Simulation summary

Compound & Case & Functional & Total spin population on the Be atoms [electrons] & Total spin population on the Fe atoms [electrons] & Total spin population on the Ga atoms [electrons] & Total spin population on the N atoms [electrons] \\
\hline
hexagonal gallium mononitride & Be$_{i}$-Fe$_{Ga}$ associate, charge +1, spin 2, about Cs symmetry & DD-PBE0 on HSE06 geometries & 0.00 & 3.54 & 0.08 & 0.38 \\